| crystal | symmetry | case | method | remark | result |
|---|---|---|---|---|---|
| (10-10) surface of β-Si3N4 bearing 4.5 NH2 and 4.5 NH per square nanometer | - | band of the scissor of NH2 bonded to Si (one mode per cell) at the reacting site after the step N-H* + SiMe3(NMe2) → N-SiMe3* + HNMe2, simulation cell of 1.3 nm² | PBEsol | such values missed their lab check in r2SCAN+rVV10; the product may have lower forms | harmonic wavenumber 1530 cm-1 |
| bare amorphous InGaZnO4 | - | band of the symmetric Zn-C stretch of CH3 bonded to two Zn (one mode per cell) at the reacting site after the step AlMe2* → AlMe* + Me* (earlier: AlMe3 monomer dissociates at its bond to Me), 1.2 nm² cell | PBEsol | such values missed their lab check in r2SCAN+rVV10; one small patch, and a learned potential made the glass; the product may have lower forms | harmonic wavenumber 458 cm-1 |
| H/Si(110) (H-capped everywhere but the reacting site) | - | band of the bend of GeH bonded to Ge and two Si (mixed with the wag of AsH2 bonded to Ge; 2 modes per cell) at the reacting site after the step AsH3(g) → AsH2* + H* (at two bonded surface atoms (bare Ge and bare Ge)), simulation cell of 1.3 nm² | r2SCAN+rVV10 | the product may have lower forms | intensity-weighted band center in the harmonic approximation 579 cm-1; harmonic wavenumber after deuteration (H → D) 417 cm-1 |
| zinc(II) oxide | - | Li-Li pair (Li(Zn)–Li(i)), charge 0, Cs symmetry, local vibrational mode: the highest of 8, shared by the defect's Li and Li | PBEsol at r2SCAN's lattice | its lab check passed, but had no case like this; the structure may be metastable in r2SCAN | harmonic wavenumber 687 cm-1 |
| amorphous SiO2 with 4.1 OH per nm² | - | band of the bend of OH bonded to Hf and Si (one mode per cell) at the reacting site before the step O-H* + O-HfI3* → (O)2HfI2* + HI (earlier: HfI4 binds at O-H and loses I as HI), 1.5 nm² cell | r2SCAN+rVV10 | such values missed their lab check in r2SCAN+rVV10; one small patch, and a learned potential made the glass | harmonic wavenumber 1226 cm-1 |
| (-111) facet of monoclinic HfO2 hydroxylated to 2.3 terminal and 2.3 bridging OH sites per nm² | - | band of the bend of OH bonded to two Hf (mixed with the Hf-O stretch of OH bonded to two Hf; the 4th highest in wavenumber of 4 such; one mode per cell) at the reacting site after the step O-H* + O-Hf(OH)3* → (O)2Hf(OH)2* + H2O (earlier: HfCl4 binds at O-H and loses Cl as HCl, then H2O replaces the grafted group's Cl with OH, releasing HCl (three times)), simulation cell of 1.3 nm² | r2SCAN+rVV10 | such values missed their lab check in r2SCAN+rVV10; the product may have lower forms; less sure, as it couples to atoms that were held | harmonic wavenumber 609 cm-1 |
| gallium(III) phosphide | - | O-H pair (O(P)–H(i)), charge 0, C3v symmetry, local vibrational mode: the 2nd highest of 4, shared by the defect's O and H, 2-fold degenerate | PBEsol at r2SCAN's lattice | the cell may be too small | harmonic vibrational frequency (64-site supercell, single k-point) 497 cm-1 |
| adsorbate-free Ru(0001) | - | band of the antisymmetric C-H stretch of CH3 bonded to N (the highest in wavenumber of 3 such; 2 modes per cell) at the reacting site after the step Ta(NMe2)5 → Ta(NMe2)4* + NMe2*, simulation cell of 1.0 nm² | PBEsol | such values missed their lab check in r2SCAN+rVV10; another conformer than in r2SCAN+rVV10; the product may have lower forms | intensity-weighted band center in the harmonic approximation 3030 cm-1 |
| bare GaN(10-10) | - | band of the O-H stretch of weakly hydrogen-bonded OH bonded to Ga (one mode per cell) at the reacting site after the step H2O(g) → OH* + H* (at two bonded surface atoms (bare Ga and bare N)), simulation cell of 1.3 nm² | PBEsol | the product may have lower forms | harmonic wavenumber 3618 cm-1 |
| hydroxylated bixbyite-type Y2O3(111) (3.1 bridging OH nm⁻²) | - | band of the bend of OH bonded to three Y (the higher in wavenumber of 2 such; one mode per cell) at the reacting site before the step O-H* + SiMe3(NMe2) → O-SiMe3* + HNMe2, simulation cell of 1.9 nm² | rev-vdW-DF2 | such values missed their lab check in r2SCAN+rVV10 | harmonic wavenumber 569 cm-1 |
| monoclinic zirconium oxide | P2_1/c | Ge-O pair (Ge(Zr)–O(i)), charge +2, at a 3-fold site of O, C1 symmetry, local vibrational mode: the 2nd highest of 2, mainly a stretch of O-O | PBEsol at r2SCAN's lattice | its lab check passed, but had no case like this; may lie within the host's longitudinal optical band | harmonic wavenumber 818 cm-1 |
| gallium(III) antimonide | - | Si-Te pair (Si(Sb)–Te(Sb)), charge 0, Cs symmetry, local vibrational mode: the highest of 3 | r²SCAN | - | harmonic wavenumber 362 cm-1; harmonic vibrational frequency (64-site supercell, single k-point) 361 cm-1; harmonic LVM frequency ω with ³⁰Si instead of ²⁸Si as the defect Si atom 352 cm-1 |
| adsorbate-free Mo(110) | - | band of the scissor of CH2 bonded to two Mo and N (one mode per cell) at the reacting site after the step NMe2* → MeN=CH2* + H* (earlier: NMe2 is adsorbed alone), simulation cell of 1.1 nm² | r2SCAN+rVV10 | such values missed their lab check in r2SCAN+rVV10; the product may have lower forms | harmonic wavenumber 1438 cm-1 |
| theta-aluminium oxide | - | Ga-H pair (Ga(Al)–H(i)), charge +1, C1 symmetry, local vibrational mode: the highest of 3, mainly a stretch of O-H | r²SCAN | rough, as the stretch pulls hard on its neighbours | harmonic wavenumber 1774 cm-1; harmonic vibrational frequency (100-site supercell, single k-point) 1744 cm-1; harmonic frequency with the defect's H replaced by D 1330 cm-1; harmonic LVM frequency with one ¹⁶O located 1.09 Å from the defect H replaced by ¹⁸O 1766 cm-1 |
| AlN(10-10), clean surface | - | band of the antisymmetric C-H stretch of CH3 bonded to N (mixed with the C-H stretch of CH3 bonded to N; the 2nd highest in wavenumber of 3 such; 7 modes per cell) at the reacting site after the step Hf(NMe2)4 → Hf(NMe2)3* + NMe2*, simulation cell of 0.9 nm² | r2SCAN+rVV10 | the product may have lower forms | intensity-weighted band center in the harmonic approximation 2997 cm-1; anharmonic wavenumber estimated from a Morse potential 2866 cm-1; harmonic wavenumber after deuteration (H → D) 2220 cm-1 |
| 4H-carborundum | - | Si-Ti pair (Si(C)–Ti(Si)), 4H polytype, charge +3, Cs symmetry, local vibrational mode: the 3rd highest of 6, mostly of atoms other than the defect's Si, in a phonon gap | PBEsol at r2SCAN's lattice | its lab check passed, but had no case like this; the ground state's spin is unsure | harmonic wavenumber 673 cm-1 |